Relaxed structures from a DFT study of Si on In's site next to interstitial H in InGaAs2 (P-4m2); In and Ga in alternate (001) planes (the real alloy is mostly random)

They can include metastable forms, forms that only their symmetry keeps from distorting, and reference structures, such as a clean host or a free molecule. Many lattices were held, and may come from another functional. Learned potentials proposed many of the starting structures, and made any amorphous part.

A supercell with the defect (32 As, 16 Ga, 1 H, 15 In and 1 Si atoms), relaxed in r2SCAN:
65
Lattice="8.306 -8.306 0 8.306 8.306 0 0 0 11.8449" pbc="T T T"
In 4.153 -4.135 0.001
In 8.301 -4.14 0.009
In 12.459 -4.139 0.004
In 4.153 0.022 0.017
In 8.311 4.166 0.009
As 8.302 -6.228 1.595
As 4.153 -2.066 1.605
As 8.322 -2.068 1.611
As 12.459 -2.055 1.597
As 4.153 2.099 1.611
As 8.309 2.078 1.594
As 12.459 2.089 1.592
As 8.29 6.239 1.611
Ga 6.226 -6.226 2.957
Ga 10.38 -6.219 2.977
Ga 6.237 -2.073 2.967
Ga 10.405 -2.032 2.984
Ga 14.513 -2.032 2.984
Ga 6.232 2.087 2.977
Ga 10.385 2.08 2.957
Ga 10.375 6.233 2.967
As 6.252 -4.155 4.327
As 2.081 -0.002 4.33
As 6.226 -0.002 4.33
As 10.397 0.025 4.346
As 14.522 0.024 4.345
As 10.359 4.151 4.326
As 10.434 -4.127 4.379
As 6.179 4.179 4.379
H 4.152 2.365 4.744
Si 4.153 3.643 5.563
In 8.309 -8.294 5.918
In 4.153 0.012 5.944
In 8.304 0.012 5.919
In 12.459 4.136 5.914
In 8.313 -4.124 5.964
In 12.459 -0.12 5.969
In 8.3 4.181 5.964
As 12.459 -2.415 7.27
As 8.302 -6.224 7.526
As 4.153 -2.09 7.524
As 8.311 -2.049 7.537
As 12.459 2.031 7.499
As 8.312 2.082 7.527
As 4.154 2.152 7.492
As 8.301 6.257 7.536
Ga 10.466 -2.138 8.785
Ga 14.452 -2.137 8.784
Ga 10.371 -6.197 8.894
Ga 6.227 -2.087 8.892
Ga 6.242 2.109 8.895
Ga 10.397 2.05 8.884
Ga 14.523 2.052 8.882
Ga 10.384 6.219 8.892
As 6.23 -4.17 10.247
As 10.404 -0.055 10.201
As 14.515 -0.054 10.2
As 2.091 0.006 10.238
As 6.215 0.006 10.238
As 10.382 4.135 10.247
As 10.379 -4.14 10.257
As 6.233 4.167 10.256
In 8.321 -0.003 11.818
In 12.46 0.017 11.827
In 16.597 -0.002 11.818

A supercell with the defect (32 As, 16 Ga, 1 H, 15 In and 1 Si atoms), relaxed in HSE06:
65
Lattice="8.306 -8.306 0 8.306 8.306 0 0 0 11.8449" pbc="T T T"
In 4.153 -4.136 0.002
In 8.301 -4.14 0.009
In 12.459 -4.142 0.004
In 4.153 0.022 0.016
In 8.311 4.166 0.01
As 8.304 -6.228 1.592
As 4.153 -2.065 1.601
As 8.321 -2.067 1.607
As 12.459 -2.057 1.592
As 4.153 2.098 1.608
As 8.308 2.079 1.592
As 12.459 2.088 1.59
As 8.291 6.239 1.608
Ga 6.227 -6.227 2.959
Ga 10.383 -6.219 2.979
Ga 6.236 -2.072 2.968
Ga 10.405 -2.034 2.983
Ga 14.512 -2.034 2.983
Ga 6.229 2.087 2.979
Ga 10.385 2.079 2.959
Ga 10.376 6.234 2.968
As 6.252 -4.154 4.332
As 2.081 -0.001 4.337
As 6.226 -0.001 4.337
As 10.36 4.152 4.332
As 10.433 -4.128 4.384
As 10.397 0.022 4.35
As 14.521 0.022 4.35
As 6.179 4.178 4.384
H 4.153 2.362 4.726
Si 4.153 3.638 5.556
In 8.308 -8.296 5.919
In 4.153 0.012 5.945
In 8.304 0.01 5.919
In 12.459 4.135 5.916
In 8.312 -4.125 5.965
In 12.459 -0.124 5.97
In 8.3 4.18 5.966
As 12.459 -2.421 7.265
As 8.3 -6.225 7.523
As 4.153 -2.089 7.521
As 8.312 -2.05 7.534
As 12.459 2.03 7.496
As 8.312 2.081 7.523
As 4.153 2.155 7.482
As 8.3 6.256 7.534
Ga 10.469 -2.136 8.784
Ga 14.449 -2.136 8.784
Ga 10.371 -6.195 8.892
Ga 6.228 -2.085 8.892
Ga 6.241 2.111 8.892
Ga 10.397 2.053 8.884
Ga 14.521 2.053 8.884
Ga 10.384 6.221 8.891
As 10.403 -0.053 10.205
As 14.515 -0.053 10.205
As 2.091 0.009 10.24
As 6.216 0.009 10.241
As 6.23 -4.168 10.252
As 10.379 -4.139 10.261
As 10.383 4.138 10.252
As 6.234 4.167 10.261
In 8.321 -0.002 11.819
In 12.459 0.017 11.827
In 16.597 -0.002 11.818

A supercell with the defect (32 As, 16 Ga, 1 H, 15 In and 1 Si atoms), relaxed in PBEsol:
65
Lattice="8.306 -8.306 0 8.306 8.306 0 0 0 11.8449" pbc="T T T"
In 4.153 -4.133 0
In 8.297 -4.136 0.013
In 12.459 -4.134 0.007
In 4.154 0.027 0.019
In 8.315 4.169 0.013
As 8.304 -6.225 1.596
As 4.153 -2.062 1.604
As 8.32 -2.06 1.608
As 12.459 -2.049 1.598
As 4.153 2.105 1.614
As 8.308 2.08 1.596
As 12.459 2.09 1.59
As 8.292 6.245 1.608
Ga 10.383 -6.219 2.982
Ga 6.236 -2.073 2.966
Ga 10.401 -2.033 2.982
Ga 14.517 -2.034 2.982
Ga 6.229 2.086 2.982
Ga 10.386 2.077 2.956
Ga 14.532 2.078 2.956
Ga 10.376 6.233 2.965
As 6.252 -4.155 4.326
As 2.081 -0.002 4.333
As 6.225 -0.002 4.334
As 10.396 0.023 4.348
As 14.522 0.023 4.348
As 10.36 4.151 4.325
As 10.428 -4.123 4.377
As 6.185 4.182 4.378
H 4.153 2.366 4.737
Si 4.153 3.666 5.576
In 8.309 -8.289 5.921
In 4.153 0.016 5.944
In 8.304 0.017 5.921
In 12.459 4.135 5.912
In 8.31 -4.12 5.964
In 12.459 -0.131 5.965
In 8.303 4.187 5.964
As 12.459 -2.442 7.253
As 8.302 -6.219 7.528
As 4.153 -2.088 7.523
As 8.31 -2.044 7.538
As 12.459 2.026 7.493
As 8.31 2.087 7.528
As 4.153 2.152 7.495
As 8.302 6.262 7.539
Ga 10.466 -2.149 8.78
Ga 14.452 -2.15 8.779
Ga 10.373 -6.201 8.897
Ga 6.226 -2.091 8.893
Ga 10.397 2.046 8.881
Ga 14.521 2.046 8.88
Ga 6.239 2.105 8.897
Ga 10.386 6.216 8.893
As 6.23 -4.175 10.247
As 10.406 -0.062 10.196
As 14.514 -0.063 10.194
As 2.092 0.004 10.239
As 6.214 0.004 10.239
As 10.382 4.131 10.247
As 10.377 -4.141 10.262
As 6.235 4.165 10.262
In 8.322 0 11.813
In 12.461 0.019 11.825
In 16.596 0.001 11.813

A supercell with the defect (32 As, 16 Ga, 1 H, 15 In and 1 Si atoms), relaxed in RPBE:
65
Lattice="8.306 -8.306 0 8.306 8.306 0 0 0 11.8449" pbc="T T T"
In 8.297 -4.135 0.017
In 12.459 -4.136 0.004
In 4.153 0.031 0.023
In 8.316 4.171 0.018
As 8.304 -6.231 1.595
As 4.153 -2.063 1.604
As 8.323 -2.059 1.613
As 12.459 -2.05 1.597
As 4.153 2.108 1.618
As 8.308 2.075 1.595
As 12.459 2.091 1.589
As 8.289 6.247 1.613
Ga 6.226 -6.226 2.955
Ga 10.38 -6.212 2.985
Ga 2.071 -2.07 2.966
Ga 6.235 -2.07 2.966
Ga 10.406 -2.027 2.986
Ga 14.512 -2.027 2.987
Ga 6.232 2.095 2.985
Ga 10.386 2.08 2.956
As 6.256 -4.153 4.324
As 2.088 0 4.333
As 6.219 0 4.333
As 10.355 4.152 4.324
As 10.433 -4.116 4.387
As 10.403 0.029 4.352
As 14.518 0.03 4.352
As 6.18 4.19 4.387
H 4.153 2.366 4.737
Si 4.153 3.653 5.568
In 8.312 -8.289 5.914
In 8.302 0.016 5.914
In 12.459 4.133 5.906
In 8.31 -4.117 5.969
In 12.461 -0.142 5.981
In 4.154 0.014 5.96
In 8.302 4.19 5.97
As 12.459 -2.472 7.23
As 8.301 -6.222 7.527
As 4.153 -2.097 7.526
As 8.311 -2.039 7.542
As 12.459 2.025 7.493
As 8.311 2.084 7.527
As 4.153 2.166 7.497
As 8.3 6.268 7.542
Ga 10.477 -2.154 8.767
Ga 14.44 -2.155 8.768
Ga 10.37 -6.198 8.897
Ga 6.227 -2.091 8.896
Ga 10.398 2.044 8.881
Ga 14.52 2.044 8.881
Ga 6.241 2.108 8.897
Ga 10.385 6.215 8.896
As 6.232 -4.177 10.245
As 10.408 -0.07 10.187
As 14.509 -0.07 10.187
As 2.094 0.005 10.238
As 6.212 0.005 10.238
As 10.381 4.129 10.245
As 10.375 -4.139 10.261
As 6.238 4.167 10.262
In 4.153 -4.132 11.842
In 8.325 -0.002 11.808
In 12.459 0.02 11.823
In 16.592 -0.002 11.808
